DFT (r2SCAN) gives a V2Bi24O41(111) slab (P222) a surface energy of 0.5 J/m2.

DFT (r2SCAN) gives a Sn4GeSbI(013) slab (F222) a surface energy of 0.2 J/m2.

r²SCAN+U gives a RhAu2FeO4(01-12) slab (R-3m) a surface energy of 1.3 J/m2.

r²SCAN+rVV10 gives an YLiCsTe3(001) slab (Cmcm) a surface energy of 0.3 J/m2.

r²SCAN+rVV10 gives an AlSbTe(101) slab (Pnma) a surface energy of 0.5 J/m2.

r²SCAN+rVV10 predicts that a MoBi2Te2(11-26) slab (R-3m) (remark: perhaps lowered by a distortion) has a surface energy of 0.7 J/m2.

DFT (r2SCAN) predicts that an Ir2OsTi(212) slab (P4/mmm) has a surface energy of 2.9 J/m2.

r²SCAN+rVV10 gives the (110) surface of rock-salt PbTe (Fm-3m) a surface energy of 0.4 J/m2.

DFT (PBEsol) predicts that a Ti3O4F(001) slab (Cmcm) has a surface energy of 0.5 J/m2.

r²SCAN+rVV10 gives a Ru2MgO8(112) slab (P1) (remark: perhaps lowered by a distortion) a surface energy of 0.3 J/m2.

DFT (r2SCAN) gives a Ga3Co3O8(11-23) slab (R-3m) (remark: may be polar) a surface energy of 1.7 J/m2.

DFT (r2SCAN) predicts that a CdCu2SiTeSe3(001) slab (Cm) has a surface energy of 0.3 J/m2.

r²SCAN+rVV10 predicts that a Ca2O2F2(11-1) slab (C2/m) has a surface energy of 0.7 J/m2.

DFT (r2SCAN) gives the (110) surface of HfTiO4 (Pca21) a surface energy of 1.2 J/m2.

r²SCAN+rVV10 predicts that a Sn2InCl5(001) slab (I4/mcm) (remark: may be polar) has a surface energy of 0.4 J/m2.

r²SCAN+rVV10 gives a germanium diselenide(111) slab (Fdd2) (remark: perhaps lowered by a distortion) a surface energy of 0.3 J/m2.

DFT (r2SCAN) gives a Be2ZnTe3(010) slab (Cmc2_1) a surface energy of 0.3 J/m2.

r²SCAN+rVV10 gives a NbTlSe3(100) slab (P2_1/c) a surface energy of 0.4 J/m2.

r²SCAN+rVV10 gives the (112) surface of Zr2Co2SnTe (I-42d) (no spin) (remark: may be polar) a surface energy of 2.0 J/m2.

r²SCAN+rVV10 predicts that a Hg2Ca3Se3(001) slab (P4/mmm) has a surface energy of 0.4 J/m2.

r²SCAN+rVV10 predicts that a Lu3Pb2Li3Te8(0001) slab (R-3m) has a surface energy of 0.4 J/m2.

r²SCAN+rVV10 gives a BiGa2Sb(110) slab (I-42d) a surface energy of 0.6 J/m2.

DFT (r2SCAN) gives a CrGaO3(11-20) slab (R3c) a surface energy of 1.9 J/m2.

DFT (r2SCAN) gives an Al6Ga3Co2Sr(0001) slab (P6/mmm) (NSP calculation) a surface energy of 1.4 J/m2.